First-principles data

According to scalar-relativistic LDA, a pair of neutral Ne and Si atoms in vacuum (lowest state found, E(AB) − E(A) − E(B)) (remark: not checked against measurements) has a pair potential V(r) at r = 0.1 Å of 10463.7 eV, a pair potential V(r) at r = 0.125 Å of 7346.7 eV, a pair potential V(r) at r = 0.15 Å of 5430.3 eV, a pair potential V(r) at r = 0.2 Å of 3244.6 eV, a pair potential V(r) at r = 0.25 Å of 2059.4 eV and a pair potential V(r) at r = 0.3 Å of 1361.9 eV.
According to HSE06-D3(BJ)//r2SCAN+rVV10, the etch step (*Si)2(*SiH)SiF + HF(g) + NH3(g) → (*Si)(*SiH)SiF2 + *SiH + NH3(g) (HF breaking the Si-Si back bond, with NH3 as the proton's relay) on Si(100)-(2×1):H with one H on each dimer atom (1.18 nm² slab cell) (remark: not checked against measurements) has a total binding energy of the two co-adsorbed molecules before reaction (negative if bound) of -0.93 eV, a ΔE (separated reactants → separated products) of -0.64 eV, an energy of the adsorbed products relative to the separated reactants, before desorption of -0.92 eV and a reaction energy of the product desorption step of 0.28 eV.
At the RPBE//rev-vdW-DF2 level, the dissociation of C₂H₂* into CHC* and H* on the Si-terminated TiSi(210) surface (lattice parameters b < c < a) shows an activation barrier relative to the adsorbed reactant of 1.40 eV and an ETS − E(gas-phase reactant) of -0.39 eV.
According to transition-state theory on PBEsol with r2SCAN+rVV10's prefactor, Mo_1 on Al(111) (remark: the same calculation in r2SCAN+rVV10 missed its lab check on barriers; functionals disagree on its spin) has an adatom hop rate per path along the easy diffusion direction at 25 °C of 1.7e+09 s⁻¹, an adatom hop rate per path along the easy diffusion direction at 100 °C of 7.8e+09 s⁻¹, an adatom hop rate per path along the easy diffusion direction at 250 °C of 4.4e+10 s⁻¹ and an adatom hop rate per path along the easy diffusion direction at 400 °C of 1.2e+11 s⁻¹.
According to r2SCAN+rVV10, polar o-ZrO₂ co-doped on the cation sublattice with Lu (6.25%) and Ta (6.25%) (zero external stress, one special quasi-random Zr₂₈Lu₂Ta₂O₆₄ cell, domain-wall-free switching with interchange of the spacer and polar layers) has an average anion displacement relative to the cations of 0.575 angstrom and an effective anion charge averaged over the switching path of -1.97 e.
At the RPBE + harmonic transition-state theory on rescaled rev-vdW-DF2 geometries and vibrations level, H in-diffusion at Si-terminated tetragonal MoSi₂(112) (1.2 × 10¹⁴ H atoms/cm², from the preferred adsorption site to the preferred site up to 2.15 Å below the surface, tunneling not included) (remark: not checked against measurements) shows a log₁₀ k (T = 200 °C, k in s⁻¹) of -5.8, a log₁₀ k (T = 300 °C, k in s⁻¹) of -2.5 and a log₁₀ k (T = 400 °C, k in s⁻¹) of -0.1.
At the r2SCAN with HSE06 band edges level, a B substitutional on Hf (B_Hf) in HfZrO₄ [P2₁] (alloy with an ordered atomic arrangement) (remark: the carriers may be the host's own; a charge may not be stable; the host's gap may be too narrow; the carriers probably lie mostly on the host's atoms; this method missed its lab check) shows a (2+/3+) level relative to the valence band maximum of 0.55 eV and a (2+/3+) level's depth below the conduction band minimum of 5.15 eV.
At the transition-state theory on rev-vdW-DF2//r2SCAN+rVV10 level, the reaction C3H9OSi* + H2O → C3H10OSi + OH* at a full inhibitor layer of chlorotrimethylsilane (bound by SiMe3Cl + H* → SiC3H9* + HCl; 2.5 per nm²) on amorphous HfO₂ with 6.7 OH per 100 Å² of surface (A = 1.19 nm², P = 10 Pa) (remark: r2SCAN+rVV10 missed its lab check on layers' densities and losses; one patch of a glass that a learned potential made) shows an activation energy for reaction out of the adsorbed state from the Arrhenius equation at 250 °C of 0.88 eV, a log10(k/s⁻¹) from the adsorbed state at 250 °C of 3.9, a log10(k_rev/s⁻¹) at 250 °C of 9.0, an Arrhenius activation energy for desorption of the gaseous product at 250 °C of 0.51 eV, a decadic logarithm of the rate constant for release of the gaseous product from the surface in s⁻¹ at 250 °C of 12.2 and a decadic logarithm of the reaction probability per incident molecule at 250 °C of -5.4.
At the rev-vdW-DF2//r2SCAN+rVV10 level, the reaction AlMe2(OiPr) → C5H12AlO* + H* (by C-H scission; AlMe2(OiPr) = isopropoxodimethylaluminium) at a full inhibitor layer of acetic acid (bound by AcOH → C2H3O2* + ½ H2; 6.7 per nm²) on bare (111) face of copper (in-plane cell area 1.48 nm²) (remark: not checked against measurements; the inhibitors move aside, over an unknown barrier) shows a transition-state energy relative to the separated reactants of 1.40 eV, a surface reaction barrier starting from the adsorbed state of 1.82 eV, a TS energy on the inhibited surface relative to that on the uninhibited surface, each at its best site of 1.75 eV and a reaction energy before product desorption, relative to the separated reactants of 0.71 eV.
At the ωB97M-V//ωB97X-D3(BJ) level, the reaction TaH₂F₂(g) + e⁻ → TaHF₂⁺(g) + H(g) + 2e⁻ (remark: not checked against measurements) shows a thermochemical threshold Eth(0 K) of 11.21 eV.
At the r2SCAN + Boltzmann transport level, YCo₂Si₂ [I4/mmm] (remark: this method missed its lab check) shows a phonon-limited electron mean free path at 295 K along the a axis, calculated as ρλ divided by the phonon-limited resistivity of 11.2 nm, a c-axis electron mean free path at 295 K, ρλ/ρph of 13.8 nm, a current-weighted electron MFP along a at 295 K of 12.6 nm and a current-weighted electron MFP along c at 295 K of 14.4 nm.
At the CCSD(T)//ωB97X-D3(BJ) level, the gas-phase dissociative ionization e⁻ + SiHFCl → SiFCl + H⁺ + 2 e⁻ (remark: not checked against measurements) shows a thermochemical threshold Eth(0 K) of 15.47 eV.